DFT results

Hf₄Ge₂CN [P3̄m1, No. 164] was studied in r2SCAN, where its bulk modulus equals 173 GPa.